Na2ZrSe3 (P-1)
functional: DFT-r2SCAN
remark: doubtful: it includes the strain energy of another functional's geometry
ΔHf: -1.49 eV atom⁻¹